First-principles data

Bi2IrO6 [P42/mnm], (110) surface
functional: r2SCAN
γ$_{surf}$: 0.44 J/m2

arsenopyrite-type FeAsTe
functional: derived from AMSET without the carriers' screening of phonons (r²SCAN's bands fitted to HSE06's, with spin-orbit coupling), and from the phonons' Boltzmann equation (r²SCAN+rVV10)
ZT_max (n-type, T = 600 K, κ$_{ph}$ scaled from 300 K): 0.425

CdI2-type YbI$_{2}$, temperature: 300
functional: r²SCAN+rVV10
c-axis κ$_{lat}$ at room temperature from first-principles Boltzmann transport (r²SCAN): 0.60 W m-1 K-1

CsPO$_{2}$N$_{2}$H$_{4}$ [P4$_{3}$2$_{1}$2]
functional: r2SCAN
cell volume per atom: 12.1 Å³/atom

ordered Sn$_{0.75}$Ge$_{0.25}$ [P$\bar{4}$m2]
functional: r2SCAN
cell volume per atom: 32.0 Å³/atom

Tc3Co4Ge [I4/mmm], (112) surface
functional: r2SCAN
electron work function: 4.40 eV

MnPt$_{2}$Se$_{6}$ [P$\bar{3}$1m]
functional: HSE06
calculated bandgap: 0.45 eV

Li$_{4}$Sn$_{5}$O$_{12}$ [C2/c], temperature: 300, mass of: Sn, mass: 47.9
functional: Boltzmann equation in r²SCAN+U, with Sn's mass set to 47.9
κ$_{l}$,avg (300 K, BTE, r2SCAN+U, mass of one element modified): 5.34 W m-1 K-1
maximum directional κ$_{lat}$ at room temperature from the phonon BTE with r²SCAN+U force constants and an artificial mass for one element: 6.56 W m-1 K-1
lattice thermal conductivity along the least conductive direction at room temperature (BTE, r2SCAN+U, atomic mass of one element modified): 4.14 W m-1 K-1
r²SCAN+U Boltzmann-transport phonon thermal conductivity anisotropy factor (maximum/minimum) at room temperature with one element's atomic mass altered: 1.59
average isotopically pure lattice thermal conductivity at room temperature (BTE, r2SCAN+U, atomic mass of one element modified): 5.38 W m-1 K-1
r2SCAN+U BTE mode-averaged phonon linewidth normalized by frequency at room temperature with mass substitution on one element: 2.33 %